Relaxed structures from a DFT study of Cr on Ga's site at the As core of the Lomer edge dislocation in GaAs (F-43m)

They can include metastable forms and reference structures, such as a clean host or a free molecule. Learned potentials proposed many of the starting structures, and made any amorphous part.

The defect in the dipole's cell (As280CrGa279, net moment 3 μB), relaxed in r2SCAN:
560
Lattice="19.9079 -20.1493 -2.0116 19.9108 20.1493 1.9971 0 0 16.0337" pbc="T T T"
Ga 19.943 -18.011 -0.007
As 22.034 -16.563 -0.012
As 18.052 -16.541 0.01
Ga 20.433 -12.263 -0.046
Ga 24.423 -12.28 -0.016
Ga 16.548 -12.148 -0.013
Ga 12.633 -11.978 -0.006
As 26.506 -10.882 -0.012
As 18.533 -10.757 -0.014
As 22.446 -10.809 -0.027
As 10.618 -10.673 -0.004
As 14.642 -10.681 -0.007
Ga 8.637 -6.676 -0.003
Ga 12.604 -6.679 -0.007
Ga 16.509 -6.572 -0.01
Ga 20.37 -6.47 -0.006
Ga 24.39 -6.449 0.002
Ga 28.471 -6.375 -0.009
Ga 32.582 -6.379 -0.011
As 10.621 -5.365 -0.005
As 6.731 -5.224 -0.003
As 14.512 -5.231 -0.008
As 18.356 -5.035 -0.007
As 22.321 -5.021 -0.006
As 26.366 -4.961 -0.004
As 34.694 -4.977 -0.012
As 30.527 -4.854 -0.01
Ga 9.4 -1.238 -0.005
Ga 11.835 -1.24 -0.004
Ga 5.554 -0.823 -0.001
Ga 15.678 -0.821 -0.007
Ga 1.538 -0.747 0
Ga 19.691 -0.741 -0.007
Ga 23.727 -0.695 -0.008
Ga 37.319 -0.704 -0.012
Ga 27.819 -0.618 -0.009
Ga 33.226 -0.626 -0.011
As 19.553 -19.411 1.999
Ga 18.288 -15.101 1.995
Ga 22.255 -15.14 1.993
As 20.326 -13.673 1.984
As 24.342 -13.734 1.991
As 16.477 -13.52 1.996
Ga 18.534 -9.365 1.994
Ga 22.451 -9.372 1.987
Ga 26.497 -9.393 1.993
Ga 30.522 -9.402 1.993
Ga 10.618 -9.331 2.001
Ga 14.63 -9.336 1.997
As 8.608 -8.016 2.002
As 12.628 -8.018 1.999
As 16.582 -7.937 1.997
As 20.471 -7.9 1.995
As 24.461 -7.929 1.993
As 28.509 -7.875 1.993
Ga 10.618 -4.032 1.999
Ga 6.847 -3.863 2.002
Ga 14.392 -3.868 1.997
Ga 18.16 -3.624 1.998
Ga 22.13 -3.592 1.997
Ga 26.225 -3.511 1.999
Ga 34.828 -3.523 1.993
Ga 30.526 -3.361 1.994
As 8.795 -2.513 1.999
As 12.443 -2.517 1.999
As 5.122 -2.214 2.003
As 16.111 -2.214 1.998
As 20.048 -2.146 1.998
As 24.059 -2.114 1.997
As 36.99 -2.122 1.992
As 28.226 -2.017 1.997
As 32.824 -2.027 1.994
Ga 8.178 1.913 2
Ga 13.047 1.91 1.998
Ga 4.049 2.102 1.997
Ga 17.177 2.099 1.997
Ga 21.19 2.148 1.996
Ga 25.128 2.208 1.996
Ga 35.906 2.187 1.998
Ga 28.791 2.685 1.993
Ga 32.256 2.681 1.992
As 10.612 3.109 2
As 6.234 3.471 1.998
As 14.989 3.468 1.999
As 19.095 3.585 1.997
As 23.067 3.638 1.996
As 26.769 3.935 1.994
As 34.28 3.929 1.991
As 30.525 4.28 1.992
Ga 8.595 7.72 1.999
Ga 12.631 7.719 1.999
Ga 16.709 7.865 1.998
Ga 20.703 7.9 1.997
Ga 24.598 8.009 1.995
Ga 28.513 8.172 1.994
As 10.614 9.243 2
As 14.629 9.265 1.999
As 18.688 9.336 1.998
As 22.611 9.396 1.996
As 26.505 9.471 1.995
Ga 24.648 13.585 1.995
Ga 16.765 13.679 1.999
Ga 20.776 13.673 1.997
As 18.825 15.12 1.998
As 22.789 15.11 1.996
Ga 19.947 -18.006 4.001
As 22.039 -16.564 4
As 18.072 -16.514 4.001
Ga 20.439 -12.25 4
Ga 24.428 -12.284 3.999
Ga 16.546 -12.145 4.002
Ga 12.633 -11.979 4.004
As 26.508 -10.883 3.998
As 18.532 -10.756 4.001
As 22.451 -10.812 3.999
As 10.618 -10.674 4.005
As 14.641 -10.68 4.003
Ga 8.635 -6.674 4.006
Ga 12.601 -6.676 4.004
Ga 16.501 -6.567 4.002
Ga 20.369 -6.477 4
Ga 24.375 -6.471 3.999
Ga 28.466 -6.378 3.997
Ga 32.58 -6.38 3.997
As 10.618 -5.363 4.005
As 6.729 -5.223 4.007
As 14.507 -5.227 4.004
As 18.356 -5.038 4.001
As 22.318 -5.026 4
As 26.355 -4.974 3.998
As 34.692 -4.978 3.996
As 30.523 -4.856 3.997
Ga 9.401 -1.239 4.004
Ga 11.837 -1.243 4.005
Ga 5.553 -0.818 4.005
Ga 15.677 -0.822 4.002
Ga 1.54 -0.746 4.008
Ga 19.69 -0.74 4.001
Ga 23.727 -0.694 4
Ga 37.32 -0.703 3.996
Ga 27.82 -0.614 3.998
Ga 33.225 -0.625 3.999
As 7.751 0.53 4.005
As 13.48 0.529 4.002
As 3.673 0.699 4.005
As 17.552 0.696 4.001
As 21.584 0.747 4
As 25.622 0.821 4
As 35.42 0.806 4.001
As 29.282 1.349 3.998
As 31.768 1.344 3.997
Ga 10.613 4.635 4.004
Ga 6.397 4.912 4.005
Ga 14.828 4.91 4.003
Ga 18.883 5.009 4.001
Ga 22.851 5.055 4.001
Ga 26.68 5.308 3.998
Ga 34.373 5.304 3.994
Ga 30.527 5.579 3.997
As 8.577 6.215 4.004
As 12.649 6.214 4.004
As 16.793 6.412 4.002
As 20.813 6.477 4.001
As 24.665 6.632 3.999
As 28.517 6.838 3.998
As 32.538 6.837 3.996
Ga 14.641 10.755 4.003
Ga 18.688 10.781 4.002
Ga 22.613 10.79 4
Ga 26.517 10.816 3.999
As 16.678 12.219 4.003
As 20.672 12.249 4.001
As 24.566 12.217 3.999
As 12.629 12.273 4.004
Ga 22.984 16.522 4.001
Ga 19.012 16.55 4.003
As 21.094 17.997 4.002
As 19.553 -19.41 6.003
Ga 18.289 -15.101 6.007
Ga 22.255 -15.14 6.007
As 20.326 -13.673 6.016
As 24.342 -13.735 6.006
As 16.477 -13.521 6.009
Ga 18.534 -9.365 6.009
Ga 22.451 -9.372 6.011
Ga 26.497 -9.393 6.003
Ga 30.522 -9.402 6.001
Ga 10.618 -9.331 6.009
Ga 14.63 -9.336 6.009
As 8.608 -8.017 6.01
As 12.628 -8.018 6.008
As 16.582 -7.937 6.008
As 20.471 -7.9 6.006
As 24.461 -7.929 6.004
As 28.509 -7.875 6.002
Ga 10.618 -4.032 6.01
Ga 6.846 -3.86 6.01
Ga 14.391 -3.868 6.01
Ga 18.16 -3.624 6.004
Ga 22.13 -3.592 6.002
Ga 26.225 -3.511 5.997
Ga 34.828 -3.523 6
Ga 30.524 -3.362 6
As 8.794 -2.512 6.01
As 12.443 -2.517 6.011
As 5.12 -2.209 6.011
As 16.11 -2.213 6.006
As 20.048 -2.146 6.004
As 24.059 -2.114 6.002
As 36.991 -2.123 5.999
As 28.226 -2.017 6
As 32.822 -2.029 6
Ga 8.181 1.912 6.01
Ga 13.047 1.91 6.007
Ga 4.051 2.101 6.011
Ga 17.178 2.099 6.005
Ga 21.19 2.148 6.004
Ga 25.129 2.208 6.004
Ga 35.919 2.203 5.999
Ga 28.793 2.685 6.002
Ga 32.259 2.681 6.001
As 10.614 3.108 6.008
As 6.237 3.469 6.01
As 14.99 3.468 6.007
As 19.096 3.585 6.006
As 23.067 3.638 6.005
As 26.769 3.935 6.003
As 34.282 3.932 6
As 30.527 4.28 6.002
Ga 8.596 7.719 6.009
Ga 12.631 7.718 6.008
Ga 16.709 7.865 6.007
Ga 20.703 7.9 6.005
Ga 24.597 8.009 6.004
Ga 28.513 8.172 6.002
As 10.614 9.243 6.008
As 14.629 9.265 6.007
As 18.688 9.336 6.006
As 22.611 9.396 6.004
As 26.505 9.471 6.003
Ga 24.647 13.585 6.004
Ga 16.764 13.678 6.007
Ga 20.775 13.672 6.006
As 18.824 15.119 6.006
As 22.788 15.11 6.005
Ga 19.944 -18.011 8.008
As 22.034 -16.563 8.012
As 18.052 -16.541 7.992
Ga 20.433 -12.263 8.046
Ga 24.423 -12.28 8.013
Ga 16.548 -12.148 8.017
Ga 12.634 -11.979 8.013
As 26.507 -10.882 8.008
As 18.534 -10.757 8.017
As 22.447 -10.809 8.025
As 10.618 -10.673 8.013
As 14.643 -10.682 8.013
Ga 8.636 -6.675 8.014
Ga 12.604 -6.678 8.014
Ga 16.508 -6.572 8.015
Ga 20.37 -6.47 8.007
Ga 24.39 -6.448 7.995
Ga 28.471 -6.376 8.004
Ga 32.582 -6.38 8.004
As 10.62 -5.365 8.014
As 6.73 -5.223 8.013
As 14.512 -5.231 8.015
As 18.356 -5.035 8.009
As 22.321 -5.021 8.006
As 26.366 -4.961 8
As 34.693 -4.978 8.004
As 30.526 -4.854 8.005
Ga 9.4 -1.237 8.014
Ga 11.835 -1.239 8.014
Ga 5.552 -0.817 8.017
Ga 15.678 -0.821 8.01
Ga 1.54 -0.746 8.015
Ga 19.691 -0.741 8.009
Ga 23.728 -0.695 8.007
Ga 37.32 -0.703 8.002
Ga 27.819 -0.618 8.005
Ga 33.225 -0.626 8.002
As 7.749 0.531 8.015
As 13.48 0.53 8.011
As 3.672 0.699 8.018
As 17.553 0.696 8.009
As 21.585 0.747 8.008
As 25.622 0.82 8.008
As 35.42 0.806 7.996
As 29.281 1.346 8.005
As 31.768 1.344 8.005
Ga 10.613 4.635 8.013
Ga 6.397 4.912 8.015
Ga 14.828 4.91 8.011
Ga 18.883 5.009 8.01
Ga 22.851 5.054 8.009
Ga 26.68 5.308 8.007
Ga 34.373 5.303 8.006
Ga 30.527 5.579 8.006
As 8.577 6.215 8.014
As 12.649 6.214 8.012
As 16.793 6.412 8.011
As 20.813 6.477 8.01
As 24.665 6.632 8.008
As 28.517 6.838 8.007
As 32.538 6.837 8.006
Ga 14.641 10.754 8.012
Ga 18.688 10.781 8.011
Ga 22.613 10.789 8.008
Ga 26.517 10.816 8.008
As 16.678 12.218 8.011
As 20.672 12.248 8.01
As 24.566 12.216 8.008
As 12.629 12.272 8.012
Ga 19.012 16.55 8.01
Ga 22.985 16.523 8.009
As 21.095 17.997 8.009
As 19.55 -19.413 10.012
Ga 18.259 -15.146 9.998
Ga 22.232 -15.137 10.024
As 24.326 -13.727 10.021
As 16.474 -13.533 10.016
Ga 18.556 -9.372 10.029
Ga 26.506 -9.386 10.009
Ga 10.622 -9.332 10.018
Ga 14.639 -9.34 10.02
Ga 22.49 -9.316 10.002
As 8.611 -8.018 10.018
As 12.635 -8.022 10.018
As 16.595 -7.945 10.022
As 20.48 -7.888 10.011
As 24.492 -7.893 9.997
As 28.517 -7.871 10.01
Ga 10.618 -4.031 10.017
Ga 6.847 -3.863 10.017
Ga 14.391 -3.865 10.016
Ga 18.162 -3.623 10.014
Ga 22.133 -3.592 10.011
Ga 26.225 -3.512 10.009
Ga 34.829 -3.523 10.008
Ga 30.527 -3.361 10.009
As 8.794 -2.513 10.017
As 12.443 -2.515 10.017
As 5.121 -2.214 10.019
As 16.111 -2.212 10.014
As 20.049 -2.145 10.013
As 24.06 -2.113 10.011
As 36.99 -2.122 10.006
As 28.226 -2.018 10.01
As 32.825 -2.027 10.007
Ga 8.178 1.913 10.021
Ga 13.047 1.911 10.016
Ga 4.049 2.102 10.026
Ga 17.178 2.099 10.014
Ga 21.19 2.147 10.013
Ga 25.128 2.207 10.012
Ga 35.906 2.187 9.999
Ga 28.791 2.683 10.01
Ga 32.256 2.68 10.009
As 10.612 3.109 10.018
As 6.234 3.472 10.022
As 14.99 3.468 10.015
As 19.096 3.585 10.014
As 23.067 3.638 10.013
As 26.769 3.934 10.011
As 34.279 3.928 10.009
As 30.525 4.279 10.01
Ga 8.595 7.72 10.019
Ga 12.631 7.719 10.017
Ga 16.709 7.865 10.015
Ga 20.703 7.9 10.014
Ga 24.598 8.008 10.012
Ga 28.513 8.172 10.011
As 10.614 9.243 10.017
As 14.629 9.265 10.016
As 18.688 9.336 10.015
As 22.611 9.396 10.013
As 26.505 9.471 10.012
Ga 24.648 13.585 10.012
Ga 16.765 13.678 10.015
Ga 20.776 13.672 10.014
As 18.825 15.119 10.014
As 22.789 15.11 10.013
As 20.256 -13.71 10.055
Ga 19.939 -18.014 12.018
As 22.034 -16.579 12.016
As 18.049 -16.541 12.017
Cr 20.562 -12.267 12.017
Ga 16.591 -12.155 12.019
Ga 24.414 -12.247 12.015
Ga 12.649 -11.98 12.02
As 26.515 -10.875 12.015
As 18.612 -10.804 12.019
As 10.628 -10.676 12.021
As 14.669 -10.692 12.02
As 22.478 -10.71 12.015
Ga 8.637 -6.675 12.022
Ga 12.604 -6.677 12.02
Ga 16.506 -6.567 12.019
Ga 20.373 -6.468 12.017
Ga 24.388 -6.454 12.016
Ga 28.472 -6.375 12.015
Ga 32.583 -6.379 12.013
As 10.62 -5.364 12.021
As 6.731 -5.224 12.022
As 14.51 -5.227 12.02
As 18.358 -5.034 12.018
As 22.323 -5.02 12.017
As 26.365 -4.963 12.015
As 34.694 -4.977 12.013
As 30.527 -4.853 12.014
Ga 9.4 -1.238 12.021
Ga 11.835 -1.24 12.021
Ga 5.554 -0.823 12.023
Ga 15.678 -0.821 12.019
Ga 1.538 -0.747 12.024
Ga 19.691 -0.741 12.018
Ga 23.727 -0.696 12.016
Ga 37.319 -0.704 12.01
Ga 27.819 -0.618 12.015
Ga 33.226 -0.626 12.012
As 7.749 0.529 12.023
As 13.48 0.53 12.02
As 3.674 0.691 12.024
As 17.553 0.696 12.018
As 21.585 0.747 12.017
As 25.622 0.819 12.017
As 35.418 0.805 12.008
As 29.28 1.346 12.014
As 31.766 1.342 12.013
Ga 10.61 4.635 12.022
Ga 6.386 4.918 12.027
Ga 14.828 4.911 12.02
Ga 18.883 5.009 12.018
Ga 22.85 5.054 12.018
Ga 26.679 5.307 12.016
Ga 34.367 5.301 12.014
Ga 30.524 5.578 12.015
As 8.573 6.216 12.023
As 12.648 6.214 12.021
As 16.793 6.412 12.019
As 20.813 6.477 12.018
As 24.664 6.631 12.016
As 28.516 6.838 12.015
As 32.534 6.835 12.013
Ga 10.619 10.748 12.021
Ga 14.643 10.755 12.02
Ga 18.689 10.781 12.019
Ga 22.614 10.789 12.017
Ga 26.519 10.816 12.016
As 16.679 12.219 12.02
As 20.673 12.249 12.018
As 24.567 12.216 12.016
As 12.632 12.274 12.021
Ga 22.984 16.522 12.017
Ga 19.012 16.551 12.018
As 21.094 17.998 12.017
As 19.55 -19.413 14.024
Ga 18.258 -15.147 14.037
Ga 22.231 -15.137 14.009
As 20.254 -13.71 13.978
As 24.326 -13.728 14.01
As 16.475 -13.533 14.023
Ga 18.556 -9.372 14.007
Ga 26.506 -9.386 14.021
Ga 10.622 -9.332 14.024
Ga 14.639 -9.34 14.019
Ga 22.489 -9.317 14.029
As 8.612 -8.018 14.026
As 12.635 -8.021 14.022
As 16.594 -7.944 14.016
As 20.479 -7.888 14.024
As 24.492 -7.893 14.034
As 28.517 -7.871 14.02
Ga 10.619 -4.031 14.025
Ga 6.847 -3.863 14.026
Ga 14.391 -3.866 14.024
Ga 18.162 -3.623 14.022
Ga 22.133 -3.592 14.022
Ga 26.225 -3.512 14.021
Ga 34.829 -3.522 14.017
Ga 30.527 -3.361 14.019
As 8.794 -2.513 14.025
As 12.443 -2.515 14.025
As 5.122 -2.214 14.028
As 16.111 -2.212 14.023
As 20.049 -2.145 14.022
As 24.06 -2.113 14.022
As 36.99 -2.122 14.016
As 28.226 -2.018 14.02
As 32.824 -2.027 14.018
Ga 8.178 1.912 14.027
Ga 13.047 1.911 14.024
Ga 4.05 2.094 14.029
Ga 17.177 2.099 14.022
Ga 21.19 2.147 14.022
Ga 25.128 2.207 14.021
Ga 35.907 2.186 14.015
Ga 28.79 2.682 14.019
Ga 32.255 2.679 14.018
As 10.612 3.108 14.025
As 6.232 3.468 14.027
As 14.99 3.468 14.024
As 19.096 3.585 14.023
As 23.067 3.638 14.022
As 26.768 3.934 14.019
As 34.278 3.926 14.017
As 30.524 4.278 14.018
Ga 8.598 7.722 14.026
Ga 12.632 7.719 14.025
Ga 16.71 7.865 14.023
Ga 20.704 7.9 14.022
Ga 24.6 8.009 14.02
Ga 28.519 8.173 14.019
As 10.617 9.245 14.025
As 14.63 9.265 14.024
As 18.689 9.336 14.023
As 22.613 9.396 14.021
As 26.509 9.47 14.02
Ga 24.648 13.585 14.02
Ga 16.766 13.679 14.024
Ga 20.776 13.673 14.022
As 18.825 15.12 14.023
As 22.789 15.11 14.021
As 7.75 0.529 16.03
As 13.48 0.53 16.028
As 3.674 0.691 16.033
As 17.553 0.696 16.026
As 21.585 0.747 16.026
As 25.622 0.82 16.026
As 35.418 0.805 16.023
As 29.28 1.346 16.024
As 31.766 1.342 16.022
Ga 10.61 4.635 16.029
Ga 6.386 4.918 16.027
Ga 14.828 4.91 16.028
Ga 18.883 5.009 16.027
Ga 22.85 5.054 16.026
Ga 26.679 5.308 16.023
Ga 34.367 5.302 16.02
Ga 30.524 5.579 16.021
As 8.573 6.216 16.029
As 12.647 6.214 16.029
As 16.793 6.412 16.028
As 20.812 6.477 16.026
As 24.664 6.632 16.024
As 28.516 6.839 16.023
As 32.534 6.836 16.021
Ga 10.619 10.749 16.03
Ga 14.643 10.755 16.029
Ga 18.689 10.782 16.027
Ga 22.614 10.79 16.025
Ga 26.519 10.816 16.024
As 16.679 12.219 16.028
As 20.673 12.249 16.026
As 24.567 12.216 16.024
As 12.632 12.274 16.029
Ga 22.984 16.523 16.026
Ga 19.012 16.551 16.027
As 21.093 17.998 16.026
